Simulation summary

With HSE06 on r2SCAN geometries, we obtain for a Ga atom (bonded to 4 O; 3.41 Å from the defect) at an O vacancy holding two H (charge 0; as two H on metals; the missing O was bonded to 2 Ga and 1 Zn; nearest metals Ga at 1.7 Å, Ga at 1.9 Å, Zn at 2.0 Å, Zn at 3.8 Å and In at 3.9 Å) in InGaZnO4 in the amorphous phase (remark: such values missed their lab check; a learned potential made the glass) a quadrupole coupling C_Q of ⁷¹Ga of 12.9 MHz.